First-principles data

Task: estimate the r2SCAN on HSE06 geometries result for a substitutional niobium dopant in diamond cubic silicon (charge 0, spin 1/2, about D2d symmetry, nucleus: Si with 4 Si at 2.34 to 2.36 Å, 3.88 Å from the atom with the most spin, mean of 8 alike) (remark: the isotropic part lacks core polarization).
Answer: Fermi-contact hyperfine coupling a for silicon-29 -31.2 MHz and anisotropic ²⁹Si hyperfine constant b (A∥ = a + 2b) -1.23 MHz

Task: estimate the r2SCAN + Boltzmann transport with a constant mean free path result for shandite-type Pd3Pb2Se2 (at the r2SCAN equilibrium geometry) (remark: not checked against measurements).
Answer: relative resistivity change in a transverse magnetic field (orbital effect, averaged over three axes, B times mean free path of 100 T nm) 2.9 %, relative resistivity change in a transverse magnetic field (orbital effect, averaged over three axes, B times mean free path of 1000 T nm) 90 %, longitudinal orbital magnetoresistance Δρ/ρ at Bℓ = 100 T nm, averaged over three axes 1.4 % and longitudinal orbital magnetoresistance Δρ/ρ at Bℓ = 1000 T nm, averaged over three axes 22 %

Task: estimate the ωB97X-D3(BJ) result for an intermediate of the gas-phase ligand exchange Ni(EtCp)2 + AlH3 → NiH(EtCp) + AlH2(EtCp) (total spin 1, having the pre-existing bonds as well as the new ones).
Answer: Al-C internuclear distance for the bond formed in going from reactants to products 2.12 Å and Mayer bond order of the new Al–C bond made by the reaction 0.75

Task: estimate the r2SCAN + T-matrix and Boltzmann transport result for Sb on Al's site in α-Al2O3 (R-3c) (neutral, 1e20 defects/cm³) (remark: this method missed its lab check).
Answer: average phonon-defect scattering rate at 2 THz due to force-constant changes only 0.61 ns⁻¹, average phonon-defect scattering rate at 3 THz due to force-constant changes only 3.2 ns⁻¹, average phonon-defect scattering rate at 4 THz due to force-constant changes only 11 ns⁻¹, average phonon-defect scattering rate at 6 THz due to force-constant changes only 110 ns⁻¹, average phonon-defect scattering rate at 8 THz due to force-constant changes only 150 ns⁻¹ and average phonon-defect scattering rate at 12 THz due to force-constant changes only 180 ns⁻¹

Task: estimate the ωB97M-V//ωB97X-D3(BJ) result for the gas-phase dissociation NF2Br → NF2 + Br (remark: not checked against measurements).
Answer: D_0 0.94 eV

Q: What does HSE06-D3//r2SCAN+rVV10 give for NH2 adsorbed on 4H-SiC(0001) with monolayer H termination of the top Si atoms (associative (non-dissociative) adsorption at 1.02 nm⁻²) (remark: not checked against measurements; at best metastable, as a reacted form is lower in r2SCAN+rVV10)?
A: The adsorption energy, negative when adsorption is favourable is -0.14 eV.

Task: estimate the PBE0-D3(BJ)/SMD//B3LYP-D4 result for the aqueous oxidation of the Ge-Si bond of GeH2-Si on an edge of a ten-atom cage cut from silicon and capped with H, as on a (100) face, with Si elsewhere (a cluster model of SiGe) by HO2⁻ (stepwise oxidation mechanism, 3 additional explicit waters, etchant concentration 1 mol/L) (remark: this method missed its lab check; the change with temperature is unreliable; ωB97M-V's barriers for Ge and SiGe are far above those from measured etch rates).
Answer: log10 of the Eyring rate constant per bond (s⁻¹) at 80 °C and 1 M etchant 3.8

Task: estimate the unimolecular rate theory on ωB97M(2)//PBE0-D3(BJ) result for gaseous SiF3I (10 Pa mixed with 100 Pa of N2) (remark: the same calculation in ωB97M-V missed its lab check on main-group rates).
Answer: log10 of the upper limit to the total single-step unimolecular decomposition rate in s⁻¹ at 100 °C -30.1, log10 of the upper limit to the total single-step unimolecular decomposition rate in s⁻¹ at 200 °C -20.7, log10 of the upper limit to the total single-step unimolecular decomposition rate in s⁻¹ at 300 °C -14.7 and log10 of the upper limit to the total single-step unimolecular decomposition rate in s⁻¹ at 400 °C -10.6

Q: What does r2SCAN-D4/SMD//B3LYP-D4 with no outer waters give for the aqueous equilibrium [CuF2(H2O)4] + F⁻ ⇌ [CuF3(H2O)]⁻ + 3 H2O (remark: the same calculation in ωB97M-V/SMD missed its lab check; the method's mean absolute error on like measurements is 8.8 log units)?
A: The log K for binding at 25 °C is 12.1.

Task: estimate the PBEsol + Boltzmann transport with a constant mean free path result for LiCu2P2 (I4/mmm) (r2SCAN structure) (remark: the same calculation in r2SCAN missed its lab check).
Answer: ordinary low-field Hall coefficient RH for B ∥ a at 295 K (negative for electrons) 2.62 ×10⁻¹⁰ m³/C, ordinary Hall resistivity per unit field ρH/B at 295 K for weak B along c (negative for electron-like conduction) 1.49 ×10⁻¹⁰ m³/C and 295 K ordinary Hall coeff. (low field, avg. over directions, − for electrons, + for holes) 2.25 ×10⁻¹⁰ m³/C

Task: estimate the PBEsol result for polar orthorhombic (Pca2_1) Hf0.5Zr0.5O2, Y on 3.12% of cation sites, Sc on 3.12% of cation sites, compensating O vacancies on 1.56% of O sites (fully relaxed, one Hf15Zr15YScO63 SQS, uniform shift-across (SA) switching path through Pbcm, O passing through the cation planes) (remark: the same calculation in r2SCAN+rVV10 missed its lab check; real films switch at far lower fields).
Answer: Ec,int from the path's maximum slope, forward direction 17.2 MV/cm and backward-switching intrinsic Ec, from the steepest gradient of the energy–polarization path 16.7 MV/cm

Q: What does transition-state theory on r2SCAN+rVV10 give for the reaction O-H* + Ru(tmm)(CO)3 → O-Ru(CO)3(tmm·H)* (Ru(tmm)(CO)3 = tricarbonyl(trimethylenemethane)ruthenium) at a full inhibitor layer of acetylacetone (enol) (bound by Hacac + OH* → C5H7O2* + H2O; 3.3 per nm²) on a-HfO2 slab with 6.7 surface OH per nm² (1.19 nm² surface unit cell, gas-phase pressure of 10 Pa) (remark: not checked against measurements; a higher saddle may lie on the way; a surface atom is drawn up, over an unknown barrier; an unconfirmed saddle; one patch of a glass that a learned potential made; with estimated vibrations)?
A: The log10 A (s⁻¹), reaction from the adsorbed state, 250 °C is 11.9 and the log10 of the first-order rate constant for reaction of the adsorbed species, in s⁻¹, at 250 °C is -17.0.

Task: estimate the r2SCAN result for interstitial H (charge 0; as H on metal; nearest metals Zn at 1.6 Å, Zn at 1.7 Å, Zn at 2.6 Å, Zn at 2.7 Å and Ga at 3.3 Å) in amorphous Ga-Zn oxide (Ga:Zn = 1:5) (remark: not checked against measurements; a learned potential made the glass; the structure isn't a minimum in HSE06; this form is never the stable one in HSE06).
Answer: square root of the second central moment of the full EPR spectrum due to In, Ga and H hyperfine interactions 5.9 mT, standard deviation of the full EPR spectrum due to In, Ga and H hyperfine splittings excluding the largest-contributing nucleus 1.1 mT and fractional spin participation ratio in a supercell of approximately 150 atoms 0.115

Task: estimate the ωB97M-V/SMD//B3LYP-D4 result for the fourth transition state in the aqueous cleavage of the Si-N bond of Si(NH2)(OH)2-NHSiH3 (a cluster model of silicon nitride) by F⁻ (3 further explicit waters, etchant at 1 mol/L, associative path; at this point: Si-N breaks).
Answer: Wiberg bond index of the Si–N bond to the leaving group 0.22, IAO atomic charge at the Si centre 1.83 e and partial charge on the leaving nitrogen from intrinsic atomic orbital analysis -0.97 e

Q: What does r2SCAN+rVV10 give for layered hexagonal (held flat) Al0.75Sc0.25N with La on 16.7% of the cation sites (stress-free, one quasi-random Al28Sc12La8N48 cell) (remark: not checked against measurements)?
A: The relative energy with respect to the wurtzite phase is 181.8 meV per formula unit.

Task: estimate the LAK on r2SCAN geometries result for the 54 In atoms in amorphous In-Ga-O with In:Ga = 3:1 (melt-quench model no. 2, without defects) (remark: such values missed their lab check, which had only other elements; a learned potential made the glass).
Answer: average magnitude of the ¹¹⁵In quadrupole coupling constant C_Q over all In atoms 217 MHz, mean absolute value of C_Q (e²qQ/h) for ¹¹⁵In in the 20 InO5 polyhedra 233 MHz and mean absolute value of C_Q (e²qQ/h) for ¹¹⁵In in the 31 InO6 polyhedra 197 MHz

Task: estimate the ωB97M-V//ωB97X-D3(BJ) result for the gas-phase dissociation HfCpCl3⁺ → HfCl3 + Cp⁺ (remark: not checked against measurements).
Answer: ΔE_diss(0 K) 3.55 eV

Task: estimate the r2SCAN result for the vacancy-fluorine pair (v_Ge–F_i) in germanium-I (using measured cell parameters, net charge +1) (remark: such values missed their lab check; one k-point can split like atoms by about 0.3 eV).
Answer: initial-state shift in Ge 2p core-electron binding energy (ΔCEBE) from its perfect-crystal value, for a single atom 3.9 Å from the defect center 0.28 eV, mean initial-state Ge 2p binding energy shift of 2 atoms at 4.2 Å from the defect centre, relative to the pristine crystal 0.16 eV and mean initial-state Ge 2p binding energy shift of 2 atoms at 4.3 Å from the defect centre, relative to the pristine crystal 0.10 eV

Task: estimate the r2SCAN result for silicon nitride (P63/m, hexagonal) (beta-Si3N4 lattice, stretched by the same strain along two orthogonal axes in (10-10), thickness free to change).
Answer: average in-plane true stress at 12% biaxial strain 42.2 GPa, average in-plane true stress at 13% biaxial strain 44.0 GPa and average in-plane true stress at 13.5% biaxial strain 44.4 GPa

Task: estimate the PBEsol result for the zinc-blende phase of AlN in which beryllium substitution for 12.5% of the cations is compensated by vacancies on 4.17% of the nitrogen sublattice (stress-free, Al42Be6N46 SQS supercell, one configuration) (remark: not checked against measurements).
Answer: lattice parameter a 4.351 Å

Task: estimate the transition-state theory on rev-vdW-DF2//r2SCAN+rVV10 result for the reaction Si(OH)(OtBu)3 → Si(OH)(OtBu)2* + OtBu* (Si(OH)(OtBu)3 = tris(tert-butoxy)(hydroxy)silane) on bare W(110) (1.13 nm² cell, gas at 10 Pa) (remark: this method missed its lab check on sticking probabilities; crowded by its periodic images; with estimated vibrations).
Answer: base-10 logarithm of the reverse rate coefficient in s⁻¹ at 250 °C -0.1 and log10 of the reactive uptake coefficient at 250 °C 0.0

Q: What does rev-vdW-DF2 give for the reaction 12 Al(CH3)2Cl(g) + ScBr3(g) → Al3Sc(s) + 6 Al(CH3)Cl2(g) + 3 AlBr(g) + 18 CH3(g) (remark: this method missed its lab check, putting depositions too far uphill)?
A: The ΔEel for the reaction is 36.94 eV, the reaction free energy ΔG(T = 200 °C, pi = 1 bar for each gas) is 26.77 eV, the reaction free energy ΔG(T = 300 °C, pi = 1 bar for each gas) is 24.99 eV and the reaction free energy ΔG(T = 400 °C, pi = 1 bar for each gas) is 23.23 eV.

Q: What does one-shot HSE06 on r2SCAN+rVV10 orbitals and geometries give for a t-Hf0.5Zr0.5O2 (001) slab in vacuum (P42/nmc, 2 cation layers) (indexed on a 3.6 × 3.6 × 5.2 Å cell, Hf and Zr in alternate planes, in-plane lattice relaxed, with areas as cut, bare, held to its symmetry) (remark: not checked against measurements; keeps its phase only while its symmetry is held; the k-mesh can miss a band edge)?
A: The ionisation potential averaged over the two faces is 9.44 eV, the electron affinity averaged over both surfaces is 2.85 eV and the calculated VBM–CBM gap (counting any surface states) is 6.58 eV.

Q: What does r2SCAN give for a-In-Ga-Zn-O (In:Ga:Zn = 2:3:1) containing an H_i defect (+1 charge state, OH with O bonded to Ga×2 (1.97/1.97 Å), d(H···O) = 2.18 Å to the next O) (remark: a learned potential made the glass; this method's wavenumbers just missed their lab check)?
A: The ν_O-H (harmonic) is 3604 1/cm, the O–H bond length is 0.974 Å and the Bader charge of the hydrogen atom is 0.60 e.